Calculated properties

We ran PBEsol+D3 on NaSbSeS (P2/m) (remark: doubtful: it includes the strain energy of another functional's geometry) and found that its excess enthalpy over a mechanical mixture of R-3m NaSbSe2 and R-3m NaSbS2 is 11.40 meV per atom.